Simulation summary

ordered Ge0.375Si0.625 [No. 121], point defect Sn_Ge (site 1 of 2), 1 in 24; DFT (r2SCAN); ΔE_sub 0.5 eV